DFT results

Crystal; Space group; Case; Method; Frequency of the lowest Γ-point optical mode (negative values denote imaginary frequencies) [cm^-1]
La₂Ni₂O₇; Fd-3m, No. 227; -; PET-OMAD-S (machine-learned potential); -109.9
Hf₃Ir; Pm-3n, No. 223; -; SOGGA; 58.20
Zr₄CoGa; P4/mcc, No. 124; -; PET-OMat-S (machine-learned potential); 81.87
CuSnBi; I4mm, No. 107; -; DFT (LDA); 24.90
Li₃Hg₂In₃Se₈; P-4, No. 81; -; DFT-PBEsol; 21.11
Pd₄PtNi₅; C2/m, No. 12; -; SevenNet-0 (machine-learned potential); 40.48
Y2Hf3ZrRh6; I4mm; -; PET-OMat-S (machine-learned potential); 51.83
Y₂AuMg; Fm-3m, No. 225; -; DFT-r2SCAN; 49.65
Mg₂FeH₆; Fm-3m, No. 225; +4.5% shear strain between [110] and [001]; DFT-PBEsol; 198.4
Au₂Ni₃B₂; C2/m, No. 12; -; PET-OMat-S (machine-learned potential); 82.16
TiVCSi; P-3m1; -; DFT-HSE06; 134.3
AcCd₂BiO₆; R3, No. 146; -; DFT-PBEsol; 81.77
POCl₃; Pmn2₁, No. 31; -; rev-vdW-DF2; 13.87
TiCo₄Al₃; I4/mmm, No. 139; -; PET-OMat-S (machine-learned potential); 191.9
Sr₂Ag₂MgO₂Se₂; I4/mmm, No. 139; -; DFT-PBEsol; 50.32
SnSi₅; R32, No. 155; -; GFN1-xTB (tight binding); 57.11
NbGeO₄; I-4, No. 82; -; DFT-HSE06; 97.61
WFe₂Ni; P4/mmm, No. 123; -; DFT-r2SCAN; 157.9
Sr₂ZrTiO₆; C2/m, No. 12; -; rigid-ion Morse (force field); 20.24
Mg₂Cd₂SSe₂Te; Amm2, No. 38; -; PET-OMat-S (machine-learned potential); 33.78
BaAg₄Sn; F-43m, No. 216; -; DFT-PBEsol; 53.08
Au₇Cu; I4/mmm, No. 139; -; DFT-PBEsol; 56.14
Co₂Pt₃Ni₂; Cm, No. 8; -; EAM (force field); 70.88
InAlSbAs; Pmm2, No. 25; -; DFT-r2SCAN; 63.18
CaSn₂Te₃; P-3m1, No. 164; -; BEEF-vdW; 29.81
AuPb; P6₃/mmc, No. 194; -; PET-OMat-S (machine-learned potential); 32.40
YCo₂P₂; I4/mmm, No. 139; -; DFT-r2SCAN; 164.9
Ta₂Co₃Al; P4/mmm, No. 123; -; PET-OMat-S (machine-learned potential); 78.83
BaSmFe₂O₅; P4/mmm, No. 123; -; SevenNet-0 (machine-learned potential); -155.4
Mg₄In₃Sn; P4/mmm, No. 123; -; PET-OMat-S (machine-learned potential); 23.89
CrMnPd₆; P4/mmm, No. 123; -; PET-OMat-S (machine-learned potential); 91.54
MgZn3STe3; Amm2; -; PET-OMat-S (machine-learned potential); 31.51